| crystal | symmetry | system | functional | result |
|---|---|---|---|---|
| intermetallic CoPdMn2 | R-3m | - | BEEF-vdW | density of states N(E) averaged over approximately E_F ± 0.4 eV 0.885 states/eV per atom; spin polarization P close to the Fermi level -18.68 %; largest local magnetic moment (spin contribution) 3.562 μB |
| intermetallic ScAu | Pmma | - | HSE06 hybrid DFT | density of states N(E) averaged over approximately E_F ± 0.4 eV 0.510 states/eV per atom |
| Hf4S2Se5Te | P3m1 | - | rev-vdW-DF2 | density of states N(E) averaged over approximately E_F ± 0.4 eV 0.190 states/eV per atom |
| intermetallic WNi3 | P4/mmm | - | r2SCAN meta-GGA | density of states N(E) averaged over approximately E_F ± 0.4 eV 1.412 states/eV per atom |
| barium silver zinc germanide BaAg2ZnGe | Imm2 | - | r2SCAN+SOC | density of states N(E) averaged over approximately E_F ± 0.4 eV 0.329 states/eV per atom |
| intermetallic Pd2AgHg | P4/mmm | - | HSE12s | density of states N(E) averaged over approximately E_F ± 0.4 eV 0.206 states/eV per atom |
| intermetallic Ba2Co3Rh3Pb4 | P6/mmm | m/n superlattice, m = 2, n = 2 | HSE06 hybrid DFT | density of states N(E) averaged over approximately E_F ± 0.4 eV 0.412 states/eV per atom; spin polarization P close to the Fermi level -0.91 %; largest local magnetic moment (spin contribution) 2.099 μB |
| intermetallic Cu10AlIn | P-62m | m/n superlattice, m = 1, n = 1 | r2SCAN+rVV10 | density of states N(E) averaged over approximately E_F ± 0.4 eV 0.270 states/eV per atom |
| intermetallic Pt2AuIn | I4/mmm | - | TM | density of states N(E) averaged over approximately E_F ± 0.4 eV 0.300 states/eV per atom |
| MnSnNi6 | P4/mmm | 2 + 2 superlattice | DFT (PBEsol) | density of states N(E) averaged over approximately E_F ± 0.4 eV 0.992 states/eV per atom; spin polarization P close to the Fermi level 7.78 %; largest local magnetic moment (spin contribution) 3.121 μB; magnetocrystalline anisotropy energy E_MCA (positive favors an easy axis) 0.000 meV per atom; magnetocrystalline anisotropy energy density (positive for an easy axis) 0.005 MJ/m³; atomic orbital magnetic moment (most magnetic element) 0.015 μB |
| CrFeGe2 | Fm-3m | - | DFT-LDA | density of states N(E) averaged over approximately E_F ± 0.4 eV 1.028 states/eV per atom; spin polarization P close to the Fermi level -49.69 %; largest local magnetic moment (spin contribution) 0.874 μB; magnetocrystalline anisotropy energy E_MCA (positive favors an easy axis) 0.000 meV per atom; magnetocrystalline anisotropy energy density (positive for an easy axis) 0.000 MJ/m³; atomic orbital magnetic moment (most magnetic element) 0.019 μB |
| intermetallic Hf4Ir3Rh3 | Cmmm | m/n superlattice, m = 1, n = 1 | TM | density of states N(E) averaged over approximately E_F ± 0.4 eV 0.697 states/eV per atom |
| intermetallic BaMg3Ag2 | P6/mmm | - | v2-sregTM | density of states N(E) averaged over approximately E_F ± 0.4 eV 0.587 states/eV per atom |
| cadmium mercury oxide CdHgO2 | Pmma | m/n superlattice, m = 1, n = 1 | PBEsol+D3 | density of states N(E) averaged over approximately E_F ± 0.4 eV 0.176 states/eV per atom |
| intermetallic WPtCu | P4/nmm | - | DFT-LDA | density of states N(E) averaged over approximately E_F ± 0.4 eV 0.440 states/eV per atom |
| scandium zirconium titanium oxide Sc4ZrTiO2 | P-3m1 | m/n superlattice, m = 2, n = 2 | HSE06 hybrid DFT | density of states N(E) averaged over approximately E_F ± 0.4 eV 0.614 states/eV per atom |
| Mn2AlIn | P4/mmm | - | r2SCAN meta-GGA | density of states N(E) averaged over approximately E_F ± 0.4 eV 0.574 states/eV per atom; spin polarization P close to the Fermi level -47.13 %; largest local magnetic moment (spin contribution) 3.650 μB |
| TaSeS | R3m | m/n superlattice, m = 4, n = 4 | r2SCAN+D3(BJ) | density of states N(E) averaged over approximately E_F ± 0.4 eV 0.619 states/eV per atom |
| ErPdAsP | P4/nmm | - | DFT (PBEsol) | density of states N(E) averaged over approximately E_F ± 0.4 eV 1.654 states/eV per atom; spin polarization P close to the Fermi level -61.53 %; largest local magnetic moment (spin contribution) 2.527 μB |
| intermetallic AgCuIn2 | P-6m2 | - | optB86b-vdW | density of states N(E) averaged over approximately E_F ± 0.4 eV 0.334 states/eV per atom |
| intermetallic MnCoFe2Al8 | P4/mmm | m/n superlattice, m = 2, n = 2 | DFT-LDA | density of states N(E) averaged over approximately E_F ± 0.4 eV 0.506 states/eV per atom; spin polarization P close to the Fermi level -24.70 %; largest local magnetic moment (spin contribution) 0.940 μB |
| hafnium zirconium carbide Hf2Zr2C | P4/mmm | m/n superlattice, m = 1, n = 1 | WC | density of states N(E) averaged over approximately E_F ± 0.4 eV 1.102 states/eV per atom |
| niobium telluride NbTe2 | P-6m2 | - | rev-vdW-DF2 | density of states N(E) averaged over approximately E_F ± 0.4 eV 0.778 states/eV per atom |
| chromium phosphide CrP | P63/mmc | - | r2SCAN meta-GGA | density of states N(E) averaged over approximately E_F ± 0.4 eV 0.532 states/eV per atom |